CGe₂Si₃ (space group P3m1, #156); vdW-DF; density of states N(E) averaged over approximately E_F ± 0.2 eV: 0.098 states/eV per atom
AlGaIn₂S₆ (space group R3, #146); GGA-PBE; hole eff. mass (directional harmonic avg.): 0.695 mₑ